Computed values

An O atom (bonded to 2 Ga and 1 Zn; 4.00 Å from the defect) at an O vacancy (charge +2; the missing O was bonded to 2 In and 2 Zn; nearest metals Zn at 2.1 Å, In at 2.3 Å, In at 2.3 Å, Zn at 2.4 Å and Zn at 3.5 Å) in amorphous 2:1:3 indium-gallium-zinc oxide was studied in LAK on r2SCAN geometries (remark: such values missed their lab check; a learned potential made the glass), where its oxygen-17 quadrupolar coupling C_Q equals 4.61 MHz.
Within LAK on r2SCAN geometries, a Zn atom (bonded to 4 O at 1.88 to 2.11 Å) in amorphous 2:3:1 indium-gallium-zinc oxide (quenched sample no. 7, free of defects) (remark: such values missed their lab check; a learned potential made the glass) is found to have an electric quadrupole interaction constant C_Q(⁶⁷Zn) of 24.7 MHz.